Simulation summary

According to DFT-r2SCAN, substitutional La on the Al site adjacent to substitutional Ca on the Al site in α-Al2O3 [R-3c, rhombohedral] (most stable configuration of each charge state) (remark: the supercell may bias an open shell's anisotropy; not checked against measurements) has a slope of the formation energy with tensile biaxial strain in the (001) plane (charge 0) of -938 meV/%, a slope of the formation energy with tensile strain under uniaxial stress along [100] (charge 0, minimum over orientations) of -370 meV/% and a slope of the formation energy with tensile strain under uniaxial stress along [100] (charge 0, maximum over orientations) of -306 meV/%.